DFT results

When a substitutional F impurity at the O site next to a substitutional Sr impurity at the Hf site (F_O–Sr_Hf) in ordered Hf0.5Zr0.5O2 [#7] (an ordered alloy) is calculated with HSE06 (remark: the host may rearrange around F_O–Sr_Hf(+1)), the metastable (+/0) donor level above the valence band is 1.31 eV and the metastable (+/0) donor level below the conduction band is 4.27 eV.

When a (102)-oriented surface of La2Mg4CoCu [#38] (a half-occupied layer of La termination above La and Mg) is calculated with r²SCAN, the electron work function is 2.65 eV.